Calculated properties

When LaSiAs3 (space group Pna21, orthorhombic) is calculated with r²SCAN, the magnetic moment is 0.00 Bohr magnetons per atom.

Experimentally, Mg2C (Fm-3m) has a density of 2.503 g/cm³ (cubic). We ran r²SCAN on antifluorite dimagnesium carbide and found that its density ρ is 2.53 g/cm³, its decomposition energy (negative if stable) is 161 meV/atom and its atomisation energy per atom is 3.52 eV atom⁻¹.

We ran derived from r²SCAN and from the RPA on formation and cohesion (on r²SCAN's orbitals) on CaFeOSe (space group Cmc21, orthorhombic) and found that its RPA correction to the DFT formation energy is -0.006 eV atom⁻¹.

When Ti3CS (space group P63mc, hexagonal) is calculated with r²SCAN, the volume per atom is 13.7 Å³/atom.

When Ga4SiO8 (space group C2/m) is calculated with r²SCAN, the volume per atom is 10.4 Å³/atom.

We ran r²SCAN on CsBeScSe3 (space group Cmcm, orthorhombic) and found that its volume per atom is 26.9 Å³/atom.

When the (20-21) surface of Ti3Al (space group P63/mmc) is calculated with r²SCAN, the E_surf is 2.12 J/m².

We ran HSE on BaCa2As2 (space group P-3m1) and found that its calculated energy gap is 2.04 eV.

We ran HSE06+D3 on ZnBe2Te3 (space group Cc, monoclinic) and found that its calculated smallest direct gap is 3.00 eV, its density ρ is 5.57 g/cm³ and its decomposition energy (negative if stable) is 12 meV/atom.

When the (20-1) surface of YSb3Se6 (space group P21/m) is calculated with r²SCAN+rVV10 (remark: perhaps lowered by a distortion), the E_surf is 0.31 J/m².

We ran r²SCAN+U on FeSbO3 (space group Pnma, orthorhombic) and found that its volume per atom is 11.8 Å³/atom.

When BaTaO3 (space group Pm-3m, cubic) is calculated with r²SCAN, the K0 is 196 GPa.

When LaAuO2 (space group P63/mmc) is calculated with r²SCAN, the volume per atom is 19.4 Å³/atom.

When NiO (nickel oxide) (space group Fm-3m, cubic) (u: 11.0, double counting: following, bands: r2scan, kelvin: 600) is calculated with r²SCAN+DMFT at 600 K with U = 11 eV, the proportion of states on the magnetic ions at the poorer edge of the DMFT band gap, defined as 0 if the gap is absent or set by a broad band is 0.00 %.

We ran r²SCAN+U on NiAlW2O8 (space group P1, triclinic) and found that its G is 96 GPa and its Young's modulus (Y) is 249 GPa.

We ran r²SCAN on CeFe2Al10 (space group Cmcm) and found that its volume per atom is 15.6 Å³/atom.